Calculated properties

HSE06 on r²SCAN+rVV10 geometries predicts that a free-standing (-101) slab of monoclinic (P21/c) Hf0.5Zr0.5O2 with 8 cation layers (1 additional O incorporated as peroxide at each surface, cell area 35 Å², Hf and Zr on alternating atomic planes) (remark: not checked against measurements; the k-mesh can miss a band edge) has an ionisation potential referenced to the higher of the two faces' vacuum levels of 8.17 eV, an ionisation energy I measured to the lower of the slab's two vacuum levels of 6.92 eV, an electron affinity (E_vac − E_C), higher-E_vac face of 3.58 eV, an E_EA on the low-vacuum-level side of the slab of 2.33 eV and a computed E_g (counting any surface states) of 4.6 eV.

one-shot HSE06 on r²SCAN+rVV10 orbitals and geometries gives a T-phase (P42/nmc) HfO2 (101) film with 5 layers of metal ions and vacuum on both sides (orientation given for a 3.6 × 3.6 × 5.2 Å bulk cell, each surface carrying 4 adsorbed H2O per 45 Å²) (remark: this method missed its lab check; it may have no barrier to the lower form; some molecules are loosely bound and turn easily; sensitive to the arrangement of H; only metastable; the k-mesh can miss a band edge) an ionization energy from the bulk VBM at the surface with the higher vacuum level of 7.20 eV and an IE from the bulk valence band edge (lower-E_vac face) of 6.96 eV.